Calculated properties

[optB88-vdW] ZrTiZnGa (I-4m2): density of states within about 0.4 eV of the Fermi level = 0.782 states/eV per atom
[PBEsol] Ga3SeS2, Cd substituting for Ga (site 4 of 6) in a sheet, 1 in 18: net spin moment of the cell = 1 μB, largest spin moment on one atom = 0.107 μB